Computed values

We ran RPBE on rescaled rev-vdW-DF2 geometries on C substituting for one Si atom at a depth of 2.5 Å in Si-terminated tetragonal WSi2(112) (remark: the same calculation in rev-vdW-DF2 missed its lab check on pure metals) and found that its energy cost of replacing one silicon atom by carbon, relative to gaseous CH4 less 2 H2 and to solid silicon is 3.76 eV and its segregation energy relative to the equivalent site 4.4 Å below the surface (negative if this site is favored) is -1.09 eV.
When the reaction Hf(tfac)2* + Htfac(g) → Hf(tfac)3* + H* (on O) (tfac = trifluoroacetylacetonate) at a top Hf atom (originally bonded to 6 O) on uncovered monoclinic HfO2 (-111) (A = 1.31 nm² per surface cell) is calculated with r2SCAN+rVV10 (remark: not checked against measurements; a state may be metastable; crowded by its periodic images; the last uptake includes an O atom's return to its site), the reaction energy of the ligand's uptake is -0.30 eV.
When the reaction Ti(CH3CH(CH3)O)4(g) + 27/11 Al(CH3)3(g) → TiAl(s) + 16/11 Al(CH3CH(CH3)O)(CH3)2(g) + 28/11 CH3CHCH2(g) + 7/11 CH3CCH(g) + 28/11 CO(g) + 147/22 H2(g) is calculated with ωB97M(2) with measured sublimation enthalpies and rev-vdW-DF2's formation energy of the solid (remark: the same calculation in ωB97M-V missed its lab check), the Δ_rH(298 K) is 9.14 eV.
We ran DD-r2SCAN on Be_Zr in monoclinic zirconia (lowest-energy structure taken separately for each charge) (remark: not checked against measurements) and found that its V_rel (q = -2, E_F = VBM) is 6.1 Å3, its defect relaxation volume in charge state -2 at E_F = E_CBM is 5.5 Å3, its dΔE_f/dε for (001) in-plane biaxial strain (positive in tension), q = -2, ε_F = 0 at the VBM is -60 meV/% and its dE^f/dε under [100] uniaxial tension, charge state -2, E_F = E_V is -125 meV/%.
We ran r2SCAN meta-GGA on the Mg_Cu-C_i pair in copper in Fm-3m, #225 (supercell of 108 sites, pair distance 3.03 Å, 3 shared host neighbours, C with 6 neighbouring Cu) and found that its shortest carbon-copper distance is 1.91 Å.
We ran ωB97M-V//ωB97X-D3(BJ) on the gas-phase dissociative ionization e⁻ + PPhCl2 → PPhCl + Cl⁺ + 2 e⁻ (remark: not checked against measurements) and found that its minimum energy thermochemically required for the reaction at 0 K is 16.33 eV.
We ran CCSD(T)//PBE0-D3(BJ) on the gas-phase reaction TiCp2Cl2 + H2O → TiCpCl2(OH) + CpH (remark: not checked against measurements) and found that its ΔH(298 K) of reaction is 11.3 kJ/mol.
When CF2O adsorbed on the W (110) facet is calculated with RPBE//rev-vdW-DF2 (remark: the same calculation in rev-vdW-DF2 missed its lab check on binding energies; some starts fell apart, so it may be short-lived), the Gibbs adsorption energy within the harmonic approximation at 200 °C and 10 Pa is 0.82 eV, the Gibbs adsorption energy within the harmonic approximation at 300 °C and 10 Pa is 1.07 eV and the Gibbs adsorption energy within the harmonic approximation at 400 °C and 10 Pa is 1.32 eV.
When the gas-phase reaction ZrF4(SMe2) → ZrF4 + Me2S is calculated with a collision-limit estimate on PBE0-D3(BJ) (remark: not checked against measurements), the log10 of an upper bound on the high-pressure rate constant in s⁻¹ at 200 °C is 9.9, the log10 of an upper bound on the high-pressure rate constant in s⁻¹ at 300 °C is 11.2 and the log10 of an upper bound on the high-pressure rate constant in s⁻¹ at 400 °C is 12.1.
When interstitial O in amorphous InGaZnO4 of low density (4.75 g/cm³) (at a site where it rests at charge 0 as a peroxide ion, with O bonded to Ga at 1.86 Å, and O bonded to Zn at 1.97 Å, In at 2.14 Å) is calculated with DD-PBE0 (remark: a learned potential made the glass; not checked against measurements, and a related check on crystals missed; one site in one model), the (0/-2) charge transition level below the CBM is 1.55 eV and the (0/-2) charge transition level above the VBM is 2.55 eV.
When a 3-atom Pd cluster on bare NiSi(010), in the setting Pnma, whose b is the shortest axis (minimum-energy geometry found, adsorbate–surface reaction allowed) is calculated with RPBE (remark: the same calculation in r2SCAN+rVV10 missed its lab check; may include a change of the surface itself; it reacts with the surface, and a lower structure may well be missing; the thin slab distorts; the surface is metastable, as it has a lower form), the island binding energy per atom with respect to well-separated adatoms (> 0 if bound) is 0.09 eV and the E_bind per atom, free-atom reference (positive = stable) is 4.12 eV.
We ran rev-vdW-DF2 on the reaction Mo(OH)* → MoO* + H* on Si-terminated hexagonal MoSi2(10-11) (remark: this method puts whole depositions too far uphill) and found that its ΔE_rxn (species adsorbed separately) is -0.40 eV.
We ran rev-vdW-DF2 on an ordered monolayer of the thiol C11H24S (R-SH → RS* + ½ H2, R = undecyl) on unmodified ruthenium (0001) (areal density 4.54 nm⁻², 2-molecule supercell) (remark: not checked against measurements) and found that its reaction energy per molecule relative to the uncoated surface and gas-phase molecules (negative = favorable) is -3.00 eV, its area-normalised energy of reaction between the uncoated substrate and the vapour (negative when exothermic) is -13.6 eV/nm² and its WF of the uncoated surface is 5.34 eV.
When interstitial H in amorphous In-Zn oxide (In:Zn = 1:5) (150-atom sample no. 6) is calculated with r2SCAN + transition-state theory (remark: a learned potential made the glass; not checked against measurements), the proton diffusivity relative to that of the deuteron at 100 °C is 1.5, the proton diffusivity relative to that of the deuteron at 200 °C is 1.4, the proton diffusivity relative to that of the deuteron at 300 °C is 1.4 and the proton diffusivity relative to that of the deuteron at 400 °C is 1.4.
We ran ωB97M-V//ωB97X-D3(BJ) on the gas-phase ion-pair formation e⁻ + GaMe(OH) → GaMe⁺ + OH⁻ + e⁻ (remark: not checked against measurements) and found that its minimum energy thermochemically required for the reaction at 0 K is 8.94 eV.
When interstitial fluorine at the commensurate Ru(0001)/NiAl(110) interface (1 solute per 0.93 nm², 8:15 surface unit cell match, twist angle 30°, Ru strain -0.2% and -2.2%) is calculated with RPBE (remark: the same calculation in r2SCAN missed its lab check; an idealized interface, with no sites tried inside the Ru; the conductor would break within itself first), the Rice-Wang change in work of separation per solute atom, solute on the NiAl fracture surface (negative if embrittling) is -3.04 eV.
We ran ωB97M-V//ωB97X-D3(BJ) on the breakup of the free negative ion SnCl2Br2⁻ into SnClBr2⁻ and Cl fragments (remark: not checked against measurements) and found that its dissociation energy at 0 K is 2.03 eV.
When gaseous Sn(SMe)4 (name: tetrakis(methanethiolato)tin) is calculated with ωB97M-V without VV10//ωB97X-D3(BJ) (remark: not checked against measurements), the mean static electronic polarizability ⟨α⟩ is 26.4 Å3.
We ran optB86b-vdW on r2SCAN geometries on Sn_Ru in ruthenium aluminide in Pm-3m, #221 (chemical potentials bounded by the elemental phases or spontaneous vacancy formation, competing compounds not considered) (remark: not checked against measurements; may not be converged with the cell's size) and found that its defect formation energy of dissolved Sn, Ru-rich chemical potentials, bulk Sn reference is 1.21 eV and its defect formation energy of dissolved Sn, Al-rich chemical potentials, bulk Sn reference is -0.04 eV.
When P_O in baddeleyite-type hafnium oxide (O site surrounded by 3 Hf atoms averaging 2.08 Å away, m_tot(q = +3) = 0 μB, m_tot(q = +2) = 1 μB, q = +3 not in its ground-state configuration) is calculated with HSE06 hybrid DFT (remark: it has rearranged away from the named sites; one charge is never the lowest (negative U); such values missed their lab check), the structural relaxation energy of the q = +3 state from the atomic positions of the q = +2 state is 2.12 eV and the structural relaxation energy of the q = +2 state from the atomic positions of the q = +3 state is 1.45 eV.
When the gas-phase silylation Rh(CH2CHCH2)3 + SiH4 → Rh(CH2CHCH2)2(SiH3) + CH3CHCH2 is calculated with transition-state theory with Eckart tunneling on ωB97M-V//ωB97X-D3(BJ) (remark: not checked against measurements; part of the path wasn't followed, so the barrier may be higher), the log10 of the per-collision reaction probability at 100 °C in the high-pressure limit is -12.1, the log10 of the per-collision reaction probability at 200 °C in the high-pressure limit is -10.5, the log10 of the per-collision reaction probability at 300 °C in the high-pressure limit is -9.4 and the log10 of the per-collision reaction probability at 400 °C in the high-pressure limit is -8.6.
We ran PBEsol + transition-state theory with r2SCAN vibrations on the rhodium vacancy on the Rh/Si-terminated (101) face of RhSi in the MnP structure (as-cleaved surface cell kept, top atoms shifted to the lowest minimum found) (remark: the same calculation in r2SCAN missed its lab check on pure metals' adatoms; a lower path may exist) and found that its log10 of the single-defect diffusivity transverse to [010] in cm² s⁻¹ at 300 °C is -25.4, its log10 of the mass-transfer surface diffusivity δ_s·D_s in cm^3/s across [010] at 100 °C, stoichiometric composition is -64.2, its log10 of the mass-transfer surface diffusivity δ_s·D_s in cm^3/s across [010] at 300 °C, stoichiometric composition is -44.7 and its log10 of the mass-transfer surface diffusivity δ_s·D_s in cm^3/s across [010] at 400 °C, stoichiometric composition is -39.3.
We ran harmonic transition-state theory on RPBE//rev-vdW-DF2 on the reaction Sc(cyclo[C(CH2)CHCHCHCH])(MeCp)2* → Sc(MeCp)2* + cyclo[C(CH2)CHCHCHCH]* on Al/Sc-terminated Al3Sc(111) (remark: a bond is so stretched that an adsorbate may be little more than its pieces; the path may rise further; the path may not begin at the reactant's pose; only an estimate, as no saddle converged) and found that its log10 k_fwd (s⁻¹) at 200 °C is 13.0, its log10 k_fwd (s⁻¹) at 300 °C is 13.1 and its log10 k_fwd (s⁻¹) at 400 °C is 13.1.
We ran RPBE on r2SCAN geometries on Bi on Al's site at the top of the slip by 1/6[11-2] on (111) in Al in Fm-3m (remark: not checked against measurements) and found that its ΔE_seg (site adjacent to the fault plane, nearest position, negative = segregation favored) is -0.241 eV.